First-principles data

According to RPBE on r²SCAN geometries, Ir migration by the interstitial mechanism in W [Pm-3n] (remark: not checked against measurements) has a formation energy of the highest transition state for Ir migration, referenced to bulk Ir of 7.02 eV.
At the HSE06 level, the selenium–vacancy pair moving on the arsenic sublattice in cubic gallium monoarsenide (path: the lowest for long-range travel, charge +2) (remark: the pair may not be bound; a rival form or path lies close; the same calculation in r2SCAN missed its lab check) shows a lowest eigenvalue of the saddle-point elastic dipole tensor relative to the orientation-averaged ground state (positive for lattice expansion) of -3.2 eV, a middle eigenvalue of ΔP = P_saddle − ⟨P_ground state⟩, with ⟨ ⟩ the average over orientations (positive for lattice expansion) of 0.6 eV and a highest principal value of the activation elastic dipole tensor (saddle point minus orientation-averaged ground state, positive for expansion) of 14.8 eV.